Computed values

Calculations on Na2Pd3 [C2/m] with LDA yield a calculated band gap of 0.00 eV.
Calculations on CuGeP2 [I-42d] (+1% biaxial strain in the (001) plane) with PET-OMat-S (machine-learned potential) yield an energy relative to the unstrained cell of 0.987 meV/atom and a mean in-plane stress, positive in tension of 0.830 GPa.
With r2SCAN, we obtain for SrCaAl2Si2O8F2 [C2] a highest zone-centre vibration of the computed cell of 961.1 cm⁻¹ and an energy of mixing from CaAlSiO4F and SrAlSiO4F in the C2/c structure of 1.089 meV/atom.
Calculations on Pb3Hf2TiO9 [P3m1] with PBEsol yield an elastic Debye temperature of 286.9 K.
Calculations on Fr2KLaI6 [Fm-3m] with PBEsol yield a formation energy of -1.66 eV/atom.
With PET-OMAD-S (machine-learned potential), we obtain for Sc8Zr2ZnHg [I4/mmm] (+1% [110] uniaxial strain) a volume of 22.2 Å³/atom.
With r2SCAN, we obtain for BeZn2CdS4 [P-42m] a lowest optical phonon at the zone centre (negative if imaginary) of 76.09 cm⁻¹, a mean electronic relative permittivity of 5.361, a long-wavelength refractive index (mean over directions) of 2.315 and a birefringence (extraordinary less ordinary index) of -0.022.
Calculations on TiZr2S3Se3 [P3m1] with r2SCAN+rVV10 (remark: without LO-TO splitting) yield a highest zone-center phonon frequency of 341 cm-1.
With HSEsol, we obtain for Ca3PBr3 [Pm-3m] a calculated smallest direct gap of 2.481 eV.
With HSE06, we obtain for MnFeZnAl3 [I4/mmm] (in the MnFeAgAl3 lattice) a calculated band gap of 0.00 eV.
Calculations on Al2BP3 [P3m1] (+1% [0001] uniaxial strain) with r2SCAN yield a lattice constant a of 3.645 Å, a lattice constant c of 9.214 Å, a density of 2.470 g/cm³, a mean distance to the nearest neighbour of 2.177 Å, a shortest distance from B to its first shell of neighbours of 1.982 Å and a longest distance from B to its first shell of neighbours of 2.196 Å.
Calculations on CaCd3Zn [I4mm] with PBEsol (remark: without LO-TO splitting) yield a highest zone-center phonon frequency of 197 cm-1.